compound  symmetry  method  remark  mixing energy relative to YAg4In and YAu4In in the F-43m structure [meV/atom]
InAu2Ag2Y  Imm2  PBE  doubtful: it includes the strain energy of another functional's geometry  -29.16
InAu3AgY  R3m  PBE  doubtful: it includes the strain energy of another functional's geometry  -21.82